Calculated properties

a single S adatom on Mo(211) by transition-state theory on PBEsol (remark: the same calculation in r2SCAN+rVV10 missed its lab check on barriers; the prefactor is assumed, and may be tenfold off) → site-to-site jump frequency per path along the second-easiest direction at 25 °C 410000 s⁻¹, site-to-site jump frequency per path along the second-easiest direction at 100 °C 1.4e+07 s⁻¹, site-to-site jump frequency per path along the second-easiest direction at 250 °C 8.8e+08 s⁻¹, site-to-site jump frequency per path along the second-easiest direction at 400 °C 9.2e+09 s⁻¹
HfB2 in P6/mmm, Ni migration by the interstitial mechanism by DFT (r2SCAN) → net Bader charge of the Ni atom in the transition state -0.58 e, m_Ni at the TS 0 μB, relaxation volume at the saddle point 17.3 Å³, shortest Ni–B separation in the transition-state geometry 1.93 angstrom, shortest Ni–Hf separation in the transition-state geometry 2.04 angstrom